Computed values

Compound & Space group & Functional & Fermi velocity [10⁵ m/s] \\
\hline
Ta$_6$NbGe & Pmm2 & r²SCAN & 2.58 \\